Computed values

According to hybrid DFT (HSE06), Ni4CaS4O4 (C2/m) (remark: doubtful: the cell and its end members may not have kept one structure) has a ΔH_mix relative to CaNi4O8 (R-3m) and CaNi4S8 (R-3m) of 27.28 meV per atom.